{"formula": "(Zn, Hf) co-doped layered hexagonal GaN with 8.33% Zn and 8.33% Hf on the cation sites, layers held flat", "case": "film constrained in plane to the (0001) net of the wurtzite phase, equibiaxial strain 0%, alloy modeled by one Ga40Zn4Hf4N48 SQS", "xc": "HSE06 on r2SCAN+rVV10 geometries", "remark": "not checked against measurements", "highest filled level relative to the wurtzite film's (aligned at the anions) [eV]": 0.32, "lowest empty level relative to the wurtzite film's (aligned at the anions) [eV]": 0.15}